Compound & Space group & Case & Functional & Remark & Result \\
\hline
monoclinic Al2Cl4HgPb & C2/m, No. 12 & constrained to the HgIn2PbCl4 lattice & r²SCAN+SOC & - & density of states within about 0.2 eV of the Fermi energy 0.154 states/eV per atom \\
Hf3SSe2Te3 & P3m1 & -4.5% biaxial strain in the (0001) plane & rev-vdW-DF2 & - & density of states within about 0.2 eV of the Fermi energy 0.271 states/eV per atom \\
monoclinic GeMg2Pt2Si3Sr2 & C2, No. 5 & - & WC & doubtful & density of states within about 0.2 eV of the Fermi energy 0.371 states/eV per atom \\
orthorhombic AlGaInZr & Pmmm, No. 47 & - & DFT-LDA & - & density of states within about 0.2 eV of the Fermi energy 0.393 states/eV per atom; average band velocity magnitude at EF 6.569 10⁵ m/s \\
Zr3Au2Ga & P4/mmm & - & HSE03+SOC & - & density of states within about 0.2 eV of the Fermi energy 0.693 states/eV per atom \\
tetragonal GeMn2Pt & P4/mmm, No. 123 & [100] axis strained uniaxially by -3.6% & SCAN & - & density of states within about 0.2 eV of the Fermi energy 0.543 states/eV per atom; average band velocity magnitude at EF 4.729 10⁵ m/s; spin polarization ratio near the Fermi energy 3.83 %; maximum spin magnetic moment on a single atom 3.889 Bohr magnetons \\
orthorhombic Co2Si2TaTi & Amm2, No. 38 & - & MS1 & - & density of states within about 0.2 eV of the Fermi energy 0.650 states/eV per atom \\
tetragonal Cd2MgSn & P4/mmm, No. 123 & - & HSE06 hybrid DFT & - & density of states within about 0.2 eV of the Fermi energy 0.353 states/eV per atom; Hill-averaged shear modulus GH 12.02 GPa; Hill Young's modulus EH 33.35 GPa; C11 79.69 GPa; C12 34.96 GPa; C13 36.78 GPa \\
rhombohedral CMoNNb & R3m, No. 160 & - & TPSS & - & density of states within about 0.2 eV of the Fermi energy 0.426 states/eV per atom; average band velocity magnitude at EF 4.829 10⁵ m/s \\
rhombohedral AlInPSb & R3m, No. 160 & -3.6% equibiaxial strain in (0001) & vdW-DF-C09 & - & density of states within about 0.2 eV of the Fermi energy 0.151 states/eV per atom; average band velocity magnitude at EF 4.222 10⁵ m/s \\
cubic Cu3Ge & Pm-3m, No. 221 & - & r²SCAN+D3(BJ) & - & density of states within about 0.2 eV of the Fermi energy 0.295 states/eV per atom; average band velocity magnitude at EF 10.31 10⁵ m/s \\
PdGa & Pm-3m & - & HSE06 hybrid DFT & - & density of states within about 0.2 eV of the Fermi energy 0.296 states/eV per atom; average band velocity magnitude at EF 10.41 10⁵ m/s \\
In3AlSbN3 & Pmm2 & - & r2SCAN meta-GGA & doubtful & density of states within about 0.2 eV of the Fermi energy 0.113 states/eV per atom \\
tetragonal CaIrNiP2 & I-4m2, No. 119 & - & OFR2 & - & density of states within about 0.2 eV of the Fermi energy 0.627 states/eV per atom \\
In2Al2N3P & P3m1 & - & HSE06 hybrid DFT & - & density of states within about 0.2 eV of the Fermi energy 0.082 states/eV per atom \\
cubic MnNi3S4 & P-43m, No. 215 & -1.5% equibiaxial strain in (110) & DFT (PBEsol) & - & density of states within about 0.2 eV of the Fermi energy 0.541 states/eV per atom; E_strain 2.879 meV atom⁻¹; mean in-plane normal stress in the tension-positive convention -1.870 GPa \\
orthorhombic CGe3PbSi3 & Pmm2, No. 25 & +2.4% equibiaxial strain in (100) & vdW-DF3-opt2 & - & density of states within about 0.2 eV of the Fermi energy 0.039 states/eV per atom; E_strain 12.09 meV atom⁻¹; mean in-plane normal stress in the tension-positive convention 3.782 GPa \\
orthorhombic FeNbTi & Imma, No. 74 & - & r2SCAN meta-GGA & doubtful & density of states within about 0.2 eV of the Fermi energy 0.756 states/eV per atom; spin polarization ratio near the Fermi energy 45.56 %; maximum spin magnetic moment on a single atom 2.071 Bohr magnetons \\
rhombohedral CoTa2V3 & R-3m, No. 166 & - & BEEF-vdW & - & density of states within about 0.2 eV of the Fermi energy 1.242 states/eV per atom \\
monoclinic Cu4Pt & C2/m, No. 12 & - & DFT (PBEsol) & doubtful: it relaxed to a cell whose proportions differ from the given one's by over 8% & density of states within about 0.2 eV of the Fermi energy 0.338 states/eV per atom; Hill-averaged shear modulus GH 58.20 GPa; Hill Young's modulus EH 158.5 GPa; Drude ħω_p (rms average over x, y and z) 6.495 eV; ωp (basal plane) 6.573 eV; c-axis Drude plasma frequency 6.335 eV \\
tetragonal AgCo2Ta & P4/mmm, No. 123 & - & DFT-LDA & doubtful: the average over energy may be far from the value at the Fermi level itself, and can even change the other way & density of states within about 0.2 eV of the Fermi energy 0.472 states/eV per atom \\
trigonal Mo2Nb4V3 & P-3m1, No. 164 & - & AM05 & - & density of states within about 0.2 eV of the Fermi energy 1.139 states/eV per atom \\
CaYGe2 & Amm2 & - & DFT (PBEsol) & - & density of states within about 0.2 eV of the Fermi energy 0.560 states/eV per atom; average band velocity magnitude at EF 3.647 10⁵ m/s; Hill-averaged shear modulus GH 48.46 GPa; Hill Young's modulus EH 117.6 GPa; Drude ħω_p (rms average over x, y and z) 3.337 eV; ρ0λ averaged over transport directions 19.05 10⁻¹⁶ Ω m² \\
hexagonal CGeSi2 & P6_3mc, No. 186 & biaxially strained by -2.25% in the (0001) plane, cell otherwise fixed & DFT (PBEsol) & - & density of states within about 0.2 eV of the Fermi energy 0.245 states/eV per atom; E_strain 11.71 meV atom⁻¹; mean in-plane normal stress in the tension-positive convention -5.227 GPa \\